First-principles data

Task: estimate the ωB97X-D3(BJ) result for the transition state of the gas-phase ligand exchange Cu(hfac)(vtms) + BH3 → CuH(vtms) + BH2OC(CF3)(CHC(CF3)(O)) (singlet path, step 2 of 2; hfac: hexafluoroacetylacetonate, vtms: vinyltrimethylsilane, SiC5H12).
Answer: length of the Cu–O bond that is cleaved in the reaction 3.04 Å, Mayer bond order (MBO) of the Cu–O bond cleaved during the reaction 0.00, length of the B–H bond that is cleaved in the reaction 1.28 Å, Mayer bond order (MBO) of the B–H bond cleaved during the reaction 0.61, Cu–H distance (bond formed in the reaction) 1.73 Å and Mayer bond order of the new Cu–H bond made by the reaction 0.37